Simulation summary

With HSE06, we obtain for CaAsP2 (space group P-1) a calculated minimum direct energy gap of 0.36 eV, a calculated fundamental gap including spin–orbit effects of 0.36 eV and a calculated direct gap Eg,dir with spin-orbit coupling included of 0.36 eV.
Calculations on Ni12ZnB5 (space group Immm) with r²SCAN yield a mean atoms-in-molecules (AIM) basin volume for Ni of 10.0 Å3, a mean atoms-in-molecules (AIM) basin volume for Zn of 10.3 Å3 and a mean atoms-in-molecules (AIM) basin volume for B of 6.8 Å3.
Calculations on Ca3Ag4Bi4 (space group Immm, #71) with r2SCAN+rVV10 yield an Ag-site Vzz of 2.19 ×10²¹ V/m² and a silver electric field gradient (EFG) asymmetry parameter of 0.47.
With r²SCAN, we obtain for La2Ni3AuGa4 (space group P-4m2, #115) a minimum Ni–Ga interatomic distance of 2.40 angstrom, a minimum Au–Ga interatomic distance of 2.54 angstrom and a minimum La–Ga interatomic distance of 3.24 angstrom.
With r²SCAN, we obtain for Ca2Au6In3 (space group Cmmm, #65) an electronic density of states N(EF) with SO coupling of 0.38 per eV per atom.
Calculations on L21 ScCu2Al with r²SCAN yield an average volume per atom of 14.6 Å^3/atom.
With r²SCAN, we obtain for Sr2Ir3CuGa4 (space group P-4m2, #115) an Ir 5d electron count per atom (filled states) of 8.3, an Ir 5d-band center vs. EF (occupied states) of -2.48 eV, a Cu 3d electron count per atom (filled states) of 9.7, a Cu 3d-band center vs. EF (occupied states) of -3.35 eV, a Ga 4s electron count per atom (filled states) of 1.3 and a Ga 4s-band center vs. EF (occupied states) of -6.87 eV.
With r²SCAN, we obtain for YPtCuGe2 (space group I-4m2, #119) a smallest germanium–germanium separation d_min of 2.43 angstrom, a minimum Cu–Ge interatomic distance of 2.47 angstrom, a minimum Pt–Ge interatomic distance of 2.47 angstrom and a minimum Y–Ge interatomic distance of 3.16 angstrom.